- trigonal Bi₂TeS₂ (P3m1, No. 156): DFT (r2SCAN) (remark: without LO-TO splitting) highest phonon wavenumber at q = 0 (without LO–TO splitting) 241 cm⁻¹